First-principles data

compound, system, method, remark, core-level Zr 3d5/2 binding-energy shift (relative to Zr bonded to 4 N in gaseous Zr(NEtMe)4) [eV], initial-state part of the Zr 3d5/2 shift (relative to Zr bonded to 4 N in gaseous Zr(NEtMe)4) [eV], final-state (screening) part of the Zr 3d5/2 shift (relative to Zr bonded to 4 N in gaseous Zr(NEtMe)4) [eV]
bare m-ZrO2(-111) surface, "Zr atom (bonded to 4 N, and to 2 O of the surface) of intact adsorbed Zr(NEtMe)4, coverage 0.75 per nm²", r2SCAN ΔSCF on r2SCAN+rVV10 geometries, not checked against measurements; less sure for a transition metal in a compound, 0.53, 1.43, -0.90